Simulation summary

wz-AlN containing compensating V_cation (4.17% of cation sites) and V_N (4.17% of N sites) (stress-free, Al46N46 cell, uniform polarization reversal through the layered hexagonal structure) was studied in r2SCAN, where its spontaneous polarization Ps (half the switched charge along c) equals 115.9 μC/cm².